DFT results

Within rev-vdW-DF2, solid Al2(C9H14N2)2(Me)2 (C9H14N2 has SMILES CC(C)(C)[N-]Cc1ccc[n-]1) (crystal of discrete molecules packed in C2/c, 4 f.u. in the primitive cell) is found to have a mean Al-N bond length of 1.942 Å, a mean Al-C bond length of 1.967 Å, a shortest intermolecular d(C···H) of 2.53 Å, a minimum intermolecular H–H distance of 2.04 Å and a minimum intermolecular C–C distance of 3.46 Å.